Simulation summary

rhombohedral Hf3Zr2N5 (R-3m) | MACE-MPA-0 (machine-learned potential) | lowest ω_opt(Γ) (< 0 if imaginary): 70.63 1/cm
4H-silicon carbide, +2% (0001) biaxial strain, out-of-plane dimension fixed | LDA (remark: doubtful: the result may have an error that comes from the set-up or the analysis) | effective mass of electrons: 0.34 m_0 [expt.: unstrained SiC (4H, P63mc): electron mass 0.4 m_e (per valley with 3 valleys, used for Richardson constant on (0001))]
monoclinic Zr2VN3 (C2/m), biaxial ε∥ = -1%, (001) plane | PBEsol | longest N–neighbour distance in the first coordination sphere: 2.359 angstrom | strain component in the direction normal to (001): 0.429 %
LuAlO3 (R3m) | r2SCAN (remark: doubtful: it includes the strain energy of another functional's geometry) | ΔEf: -3.54 eV atom⁻¹
tetragonal silicon dioxide (SiO2) (I41/amd) | LDA | relative energy vs. the C2/c polymorph: -27.46 meV/atom
monoclinic SnGe4SSe4 (C2/m), biaxial ε∥ = +0.5%, (001) plane | PET-OMAD-S (machine-learned potential) | strain energy per atom: 0.354 meV/atom | mean in-plane stress σ∥ (positive = tensile): 0.495 GPa
monoclinic Ag2Cu3NiSn2 (Pm) | r2SCAN | DOS near EF (about ±0.2 eV): 0.330 states/eV per atom
TaNbO5 (Pm), +2.4% biaxial strain in the (010) plane, other dimensions held | PBE (remark: doubtful) | effective mass of electrons: 0.78 m_0
Hf3S5Te, atomically thin sheet, in-plane strain: +1.5%, biaxial | r2SCAN | electron affinity χ: 4.88 eV
Sr2HfSnO6 (P4/mbm) | PBE (remark: doubtful: it includes the strain energy of another functional's geometry) | ΔEf: -2.75 eV atom⁻¹
Mo2SSe2Te (P21/m), +1.2% biaxial strain in the (001) plane | PBE+D3(BJ) | volume: 21.0 Å3/atom
orthorhombic Hf3TiO8 (Cmmm) | PBEsol | volume: 10.2 Å3/atom